Computed values

WC predicts that TiWIr6 in P-6m2, hexagonal has a density of states within about 0.2 eV of the Fermi level of 0.398 states/eV per atom.
DFT-PBEsol gives VWMoMn in P42/mmc, tetragonal a density of states within about 0.2 eV of the Fermi level of 0.482 states/eV per atom.
OFR2 gives Ni3Si in Pm-3m (+2.4% shear strain between [110] and [001]) a density of states within about 0.2 eV of the Fermi level of 0.559 states/eV per atom, a mean Fermi velocity of 1.527 10⁵ m/s, an energy relative to the unstrained cell of 2.746 meV/atom and a shear stress of 3.532 GPa.
DFT-r2SCAN predicts that Ti2Zr2O in P4/mmm, tetragonal (-0.8% equibiaxial strain in (110)) has a density of states within about 0.2 eV of the Fermi level of 1.022 states/eV per atom, an energy relative to the unstrained cell of 1.893 meV/atom and a mean in-plane stress, positive in tension of -2.066 GPa.
DFT (LDA) predicts that CuAg5 in Cmmm, orthorhombic (remark: doubtful: the k-mesh, or the interpolation on it, may be too coarse) has a density of states within about 0.2 eV of the Fermi level of 0.293 states/eV per atom.
rev-vdW-DF2 gives TiRuPtAl in I-4m2, tetragonal a density of states within about 0.2 eV of the Fermi level of 0.286 states/eV per atom and a mean Fermi velocity of 5.897 10⁵ m/s.
GAM predicts that RuCu6Pd2 in Immm, orthorhombic (remark: doubtful) has a density of states within about 0.2 eV of the Fermi level of 0.541 states/eV per atom.
OFR2 predicts that NiGe in P213, cubic (-2% axial strain in the [111] direction) (remark: doubtful: the average over energy may be far from the value at the Fermi level itself, and can even change the other way) has a density of states within about 0.2 eV of the Fermi level of 0.412 states/eV per atom.
optPBE-vdW gives Au8In in I4/mmm, tetragonal (-2.25% axial strain in the [110] direction) a density of states within about 0.2 eV of the Fermi level of 0.317 states/eV per atom.
rev-vdW-DF2+SOC predicts that TiCrIr6 in P-6m2, hexagonal has a density of states within about 0.2 eV of the Fermi level of 0.553 states/eV per atom.
DFT (LDA) predicts that CsZnBi in P4/nmm, tetragonal has a density of states within about 0.2 eV of the Fermi level of 0.184 states/eV per atom, a shear modulus (Hill average) of 10.30 GPa, a Young's modulus (Hill average) of 26.53 GPa, an elastic constant C11 of 41.49 GPa, an elastic constant C12 of 7.52 GPa and an elastic constant C13 of 14.39 GPa.
MS2 gives Hf4B3C in Pm-3m, cubic a density of states within about 0.2 eV of the Fermi level of 0.459 states/eV per atom.